Relaxed structures from a DFT study of these cases:
- a Si dangling bond (backed by two Si and one O) with B in place of the Si near the interface of HfSiO4 on Si(001)
- a Si dangling bond (backed by two Si and one O) near the interface of HfSiO4 on Si(001)

They can include metastable forms and reference structures, such as a clean host or a free molecule. Learned potentials proposed many of the starting structures, and made any amorphous part.

A periodic cell (BH3Hf19O88Si122), relaxed in r2SCAN:
233
Lattice="10.8885 0 0 0 10.8885 0 -1.2979 0.0441 32.6726" pbc="T T T"
O 9.231 1.448 0.128
O 3.561 6.798 0.052
O 1.254 3.907 0.309
Si 4.779 5.732 0.417
Si 5.628 10.238 0.441
Si 0.264 5.232 0.502
Si 8.086 2.512 0.62
Si 7.43 8.64 0.618
Si 10.343 0.377 0.676
Si 2.55 7.925 0.724
B 2.028 3.132 1.103
Si 9.315 4.183 1.729
Si 6.47 1.239 1.755
Si 3.739 4.037 1.798
Si 6.425 6.85 1.775
Si 3.845 9.528 1.847
Si 1.128 1.488 1.916
Si 9.183 9.587 1.882
Si 1.099 6.755 2.076
Si 5.149 2.682 3.11
Si 7.873 5.491 3.079
Si 2.457 0.028 3.178
Si 10.591 2.824 3.249
Si 10.542 8.192 3.226
Si 7.839 0.027 3.274
Si 2.503 5.401 3.348
Si 5.12 8.14 3.268
Si 6.534 4.081 4.464
Si 1.078 9.552 4.54
Si 3.796 1.381 4.558
Si 9.225 1.421 4.578
Si 9.178 6.819 4.555
Si 6.487 9.528 4.611
Si 1.065 4.096 4.659
Si 3.813 6.81 4.67
Si 5.132 0.021 5.945
Si 10.607 0.036 5.905
Si 7.866 2.771 5.919
Si 5.208 5.424 5.926
Si 10.565 5.486 5.941
Si 2.414 8.198 5.949
Si 2.433 2.709 5.961
Si 7.853 8.169 5.956
Si 1.066 1.359 7.324
Si 6.513 1.392 7.278
Si 3.812 4.091 7.283
Si 9.224 4.113 7.312
Si 1.045 6.84 7.295
Si 6.519 6.797 7.333
Si 3.778 9.553 7.323
Si 9.245 9.553 7.267
Si 7.876 0.018 8.624
Si 5.166 2.745 8.65
Si 2.434 5.469 8.619
Si 2.423 0.013 8.7
Si -0.298 2.741 8.667
Si 7.883 5.456 8.705
Si -0.299 8.202 8.652
Si 5.142 8.176 8.675
Si 3.818 1.397 10.016
Si 9.207 1.37 10.012
Si 1.096 4.115 10.003
Si 3.762 6.814 10.029
Si 9.246 6.849 10.032
Si 1.055 9.525 10.046
Si 6.534 9.548 10.016
Si 6.501 4.09 10.052
Si 5.178 0.035 11.37
Si 7.842 2.7 11.407
Si 2.486 2.78 11.367
Si -0.26 5.487 11.358
Si 5.133 5.47 11.394
Si 2.413 8.165 11.419
Si 7.88 8.19 11.407
Si -0.326 10.894 11.365
Si 1.097 1.38 12.618
Si 9.24 4.114 12.652
Si 3.825 9.556 12.707
Si 6.481 1.353 12.835
Si 3.822 4.12 12.815
Si 1.062 6.804 12.814
Si 6.488 6.83 12.753
Si 9.224 9.557 12.79
Si -0.236 2.756 13.92
Si 2.436 0.043 13.993
Si 7.849 5.402 14.034
Si 5.163 8.246 14.132
Si 5.147 2.746 14.23
Si 2.463 5.475 14.195
Si -0.328 8.174 14.156
Si 7.842 10.864 14.202
Si 9.311 1.449 15.288
Si 1.049 4.037 15.411
Si 9.083 6.823 15.427
Si 1.147 9.566 15.393
Si 3.663 1.38 15.498
Si 3.852 6.872 15.543
Si 6.599 4.074 15.569
Si 6.516 9.494 15.68
Si -0.133 0.195 16.6
Si -0.502 5.304 16.58
Si 5.619 5.876 16.709
Si 8.354 2.968 16.792
Si 2.731 8.53 16.817
Si 4.893 10.792 16.82
Si 2.008 2.446 16.88
Si 7.318 7.544 16.887
O 9.357 4.205 17.245
O 0.896 1.274 17.365
O 3.843 9.643 17.521
H 9.98 10.336 17.62
O 0.317 6.181 17.674
O 5.354 0.819 18.107
O 8.203 2.048 18.102
H 5.243 5.518 18.099
O 2.063 8.214 18.279
O 2.372 2.983 18.364
O 7.627 7.538 18.501
Hf 0.578 7.169 19.311
O 3.149 0.646 19.619
Si 4.782 1.002 19.605
O -0.318 0.456 19.839
O 9.909 8.567 19.775
Hf 3.191 9.418 19.887
Hf 8.835 1.73 19.958
Hf 1.515 2.102 19.977
O 9.807 5.889 20.011
O -0.12 3.265 20.148
O 4.154 7.735 20.069
O 5.089 2.449 20.229
O 7.508 0.394 20.307
O 4.334 5.049 20.252
O 1.946 6.258 20.322
O 1.267 9.22 20.343
Hf 8.237 7.294 20.366
O 8.318 3.643 20.458
Si -0.233 9.847 20.509
O 5.201 10.54 20.473
Si 9.71 4.393 20.726
Si 3.519 6.377 20.727
Si 4.241 3.622 21.009
O 2.7 3.173 21.089
O 7.597 8.993 21.276
Si 6.619 10.367 21.444
O 7.04 6.232 21.661
O 1.388 0.953 21.883
O 3.171 9.76 22.049
O 9.332 1.668 22.113
O -0.628 9.91 22.073
O 9.96 4.735 22.301
O 3.631 6.591 22.307
O 9.292 7.365 22.352
O 4.903 3.881 22.501
O 5.737 9.249 22.612
Si 2.67 0.298 22.708
O 6.915 0.569 22.661
O 3.844 1.35 22.916
Si 8.019 1.67 23.13
Si 9.661 6.04 23.227
Hf 7.348 8.009 23.202
Hf -0.18 0.401 23.316
Hf 6.545 5.047 23.331
Hf 4.134 8.2 23.334
O 7.319 3.103 23.384
O 5.737 6.97 23.911
O 2.093 7.994 24.032
O 8.248 5.899 24.057
O 1.853 10.9 24.093
Hf 4.603 2.664 24.201
O 0.044 6.196 24.188
O 8.908 1.001 24.361
O 7.85 9.142 24.669
Si 1.345 6.822 24.892
O 5.673 1.267 25.042
O -0.228 10.028 24.959
O 5.628 4.382 25.168
O 2.438 5.662 25.219
O 3.984 9.241 25.175
O 3.033 3.111 25.313
Hf 1.752 9.444 25.719
Hf 8.87 10.325 25.805
Si 2.535 4.376 26.201
O 0.966 7.692 26.206
Si 5.91 1.087 26.609
Si 4.537 9.276 26.703
O 7.449 0.666 26.945
O 1.075 4.243 26.923
O -1.04 1.178 26.975
O 5.686 8.188 27.055
O 5.038 10.742 27.149
Hf 5.721 4.421 27.211
O 1.276 10.715 27.166
O 5.626 2.493 27.311
O 3.591 4.601 27.443
O 9.022 9.173 27.407
O 3.172 9.07 27.537
O 7.639 4.711 27.731
Si 0.245 0.791 27.826
O 1.113 2.032 28.48
O 5.213 6.144 28.609
Si 5.845 7.644 28.602
Hf 8.437 1.084 28.695
Hf 0.606 4.119 28.776
O 9.581 3.215 28.899
Si 8.516 8.88 28.906
Si 8.655 4.604 28.986
O 7.429 7.661 28.973
O -0.917 5.622 29.055
O -0.538 0.251 29.176
O 3.427 0.841 29.181
O 5.257 3.815 29.533
O 7.87 10.252 29.468
O 1.64 5.766 29.593
O 4.968 8.549 29.592
Si 2.239 1.736 29.723
Hf 3.687 5.059 29.681
Hf 3.406 9.752 29.655
O 7.183 2.073 29.774
O -1.057 8.495 29.834
O 2.391 3.361 29.946
O 1.646 8.858 29.948
O 7.726 4.555 30.327
Si 6.552 3.4 30.418
Hf 0.203 7.026 30.412
O 1.453 0.871 30.847
Hf 0.223 10.154 30.797
O 3.974 5.404 31.569
O 3.839 10.248 31.563
O -0.842 5.984 31.716
O 6.1 3.195 31.948
H 6.567 8.29 31.922
O -1.141 10.735 32.02
O 0.397 8.424 32.062

A periodic cell (BH3Hf19O88Si122), relaxed in HSE06:
233
Lattice="10.8885 0 0 0 10.8885 0 -1.2979 0.0441 32.6726" pbc="T T T"
O 3.562 6.797 0.091
O 9.236 1.443 0.159
O 1.247 3.905 0.35
Si 4.773 5.728 0.441
Si 0.258 5.229 0.532
Si 5.622 10.239 0.468
Si 8.089 2.506 0.637
Si 10.345 0.374 0.708
Si 2.544 7.922 0.743
Si 7.42 8.645 0.656
B 2.022 3.135 1.139
Si 6.469 1.239 1.774
Si 3.733 4.041 1.828
Si 9.31 4.179 1.752
Si 6.418 6.848 1.798
Si 1.122 1.491 1.949
Si 3.839 9.525 1.869
Si 9.177 9.591 1.912
Si 1.093 6.757 2.099
Si 5.147 2.682 3.128
Si 7.869 5.49 3.097
Si 2.454 0.026 3.199
Si 10.536 8.192 3.248
Si 7.832 0.03 3.297
Si 10.583 2.825 3.273
Si 5.113 8.139 3.287
Si 2.499 5.404 3.37
Si 6.53 4.081 4.479
Si 3.794 1.38 4.573
Si 9.218 1.423 4.598
Si 9.172 6.818 4.572
Si 6.481 9.527 4.626
Si 1.074 9.552 4.556
Si 1.06 4.098 4.677
Si 3.808 6.813 4.689
Si 10.603 0.037 5.917
Si 7.86 2.773 5.934
Si 5.205 5.424 5.937
Si 5.128 0.021 5.958
Si 2.43 2.709 5.972
Si 10.56 5.487 5.954
Si 2.409 8.2 5.964
Si 7.848 8.169 5.968
Si 1.062 1.359 7.331
Si 6.508 1.392 7.287
Si 3.808 4.092 7.29
Si 9.22 4.114 7.322
Si 1.04 6.841 7.305
Si 6.515 6.796 7.342
Si 3.773 9.555 7.333
Si 9.241 9.553 7.274
Si 7.872 0.018 8.628
Si 2.43 5.469 8.623
Si 2.418 0.014 8.706
Si -0.301 2.741 8.671
Si 5.161 2.746 8.654
Si 7.878 5.456 8.711
Si -0.303 8.204 8.657
Si 5.138 8.176 8.68
Si 3.813 1.398 10.017
Si 9.203 1.371 10.013
Si 1.093 4.114 10.002
Si 3.758 6.815 10.029
Si 9.243 6.85 10.033
Si 1.051 9.526 10.048
Si 6.531 9.548 10.016
Si 6.497 4.089 10.054
Si 5.175 0.036 11.364
Si 7.838 2.699 11.405
Si 2.482 2.782 11.365
Si -0.262 5.487 11.351
Si 5.129 5.471 11.39
Si 2.41 8.165 11.416
Si 7.876 8.19 11.404
Si -0.33 10.895 11.363
Si 1.093 1.381 12.613
Si 9.238 4.116 12.642
Si 6.485 6.831 12.746
Si 3.824 9.557 12.699
Si 6.476 1.352 12.828
Si 3.82 4.121 12.809
Si 1.059 6.801 12.805
Si 9.219 9.558 12.783
Si -0.241 2.759 13.909
Si 2.438 0.044 13.981
Si 7.846 5.402 14.022
Si -0.331 8.171 14.139
Si 5.163 8.248 14.12
Si 5.146 2.748 14.22
Si 2.462 5.477 14.185
Si 7.833 10.861 14.192
Si 9.301 1.449 15.269
Si 1.047 4.039 15.397
Si 9.079 6.824 15.41
Si 1.147 9.56 15.367
Si 3.663 1.383 15.486
Si 3.853 6.877 15.525
Si 6.601 4.075 15.554
Si 6.511 9.49 15.671
Si -0.138 0.188 16.561
Si -0.505 5.306 16.561
Si 5.622 5.879 16.686
Si 8.354 2.967 16.779
Si 2.731 8.533 16.801
Si 4.888 10.793 16.811
Si 1.999 2.438 16.86
Si 7.321 7.543 16.876
O 9.356 4.205 17.213
O 0.894 1.262 17.311
O 3.834 9.649 17.505
H 9.984 10.335 17.591
O 0.3 6.181 17.662
O 5.347 0.812 18.103
O 8.21 2.062 18.098
H 5.235 5.515 18.071
O 2.345 2.965 18.348
O 2.066 8.213 18.26
O 7.638 7.535 18.486
Hf 0.586 7.168 19.293
O 3.156 0.652 19.622
Si 4.787 1.005 19.603
O -0.323 0.455 19.829
O 9.919 8.564 19.768
Hf 3.196 9.424 19.88
Hf 8.835 1.734 19.955
Hf 1.526 2.114 19.988
O 9.815 5.891 20.012
O 4.154 7.741 20.051
O 5.09 2.456 20.22
O -0.115 3.266 20.157
O 7.503 0.404 20.309
O 4.347 5.059 20.256
O 1.957 6.262 20.302
O 1.273 9.226 20.321
Hf 8.244 7.298 20.357
O 8.331 3.648 20.457
Si -0.226 9.849 20.497
O 5.203 10.547 20.472
Si 9.72 4.397 20.728
Si 3.523 6.388 20.717
Si 4.254 3.63 21.007
O 2.714 3.186 21.084
O 7.594 8.994 21.267
Si 6.623 10.371 21.442
O 7.057 6.239 21.664
O 1.391 0.959 21.882
O 3.173 9.768 22.047
O 9.331 1.662 22.112
O -0.612 9.911 22.058
O 9.967 4.744 22.299
O 3.629 6.617 22.291
O 9.293 7.369 22.346
O 4.913 3.881 22.5
O 5.742 9.252 22.61
Si 2.668 0.301 22.706
O 6.922 0.566 22.663
O 3.83 1.358 22.93
Si 8.023 1.668 23.13
Si 9.665 6.048 23.221
Hf 7.352 8.01 23.193
Hf -0.182 0.398 23.309
Hf 6.56 5.045 23.33
Hf 4.139 8.207 23.339
O 7.329 3.101 23.38
O 5.742 6.97 23.896
O 2.103 7.991 24.045
O 8.256 5.905 24.053
O 1.844 10.897 24.083
Hf 4.591 2.676 24.206
O 0.047 6.205 24.179
O 8.913 0.999 24.357
O 7.864 9.131 24.668
Si 1.341 6.827 24.898
O 5.661 1.285 25.048
O -0.233 10.036 24.956
O 5.634 4.383 25.167
O 2.423 5.665 25.239
O 3.973 9.24 25.189
O 3.029 3.126 25.323
Hf 1.741 9.45 25.718
Hf 8.865 10.322 25.806
Si 2.53 4.38 26.216
O 0.953 7.7 26.201
Si 5.906 1.093 26.61
Si 4.52 9.286 26.718
O 7.441 0.662 26.943
O 1.079 4.238 26.943
O -1.055 1.174 26.99
O 5.658 8.192 27.072
O 5.032 10.752 27.146
Hf 5.718 4.425 27.215
O 1.257 10.723 27.159
O 5.635 2.499 27.315
O 9.013 9.18 27.417
O 3.592 4.604 27.452
O 3.159 9.094 27.552
O 7.633 4.713 27.743
Si 0.232 0.786 27.836
O 1.098 2.025 28.493
O 5.203 6.142 28.621
Si 5.827 7.645 28.614
Hf 8.427 1.081 28.697
Hf 0.595 4.111 28.789
O 9.57 3.211 28.902
Si 8.506 8.882 28.912
Si 8.645 4.595 28.996
O 7.411 7.673 28.977
O -0.927 5.608 29.077
O -0.549 0.249 29.185
O 3.413 0.836 29.202
O 7.868 10.252 29.479
O 5.253 3.816 29.554
O 1.624 5.753 29.619
O 4.948 8.54 29.607
Si 2.222 1.727 29.734
Hf 3.68 5.048 29.702
Hf 3.396 9.752 29.686
O 7.178 2.072 29.779
O -1.071 8.486 29.844
O 2.378 3.351 29.951
O 1.635 8.865 29.967
O 7.721 4.546 30.335
Si 6.551 3.392 30.43
Hf 0.182 7.012 30.433
Hf 0.203 10.145 30.808
O 1.438 0.859 30.852
O 3.953 5.393 31.592
O 3.839 10.249 31.591
O -0.849 5.973 31.746
O 6.111 3.183 31.961
H 6.556 8.297 31.961
O 0.397 8.41 32.073
O -1.131 10.726 32.062
